Simulation summary

When SrHfAs2O8 [P-3m1] is calculated with PET-OMat-S (machine-learned potential), the mean atomic volume is 15.7 Å3/atom.
When WMo3Se4Te4 [P3m1] is calculated with r²SCAN+D3(BJ), the a-axis lattice constant is 3.410 Å, the c-axis lattice parameter is 27.21 Å, the density is 7.864 g/cm³, the mean nearest-neighbour (NN) spacing is 2.624 Å, the shortest Se nearest-neighbour distance is 2.550 Å and the maximum distance from Se to its first-shell neighbors is 2.554 Å.